Simulation summary

I loss from SiH₂I₂* to give SiH₂I* and I* on the Si-terminated (112) facet of tetragonal-phase MoSi₂ already carrying 8.1 Cl adatoms per nm², periodic surface cell of 1.24 square nanometres | rev-vdW-DF2 (remark: the layer has a lower arrangement that the search missed; the surface itself rearranges; the layer rearranges into a higher form than its reference, and a lower one may exist; may include a further rebuilding of the surface; the barrier may be too low, as DFT didn't follow the whole path) | Si-I distance in the transition state (breaking bond): 3.05 Å | magnitude of the transition state's imaginary frequency (rigid slab): 143 cm-1 | net Bader charge on the adsorbate in the transition state: 0.02 e | zero-point correction to the forward barrier: -0.04 eV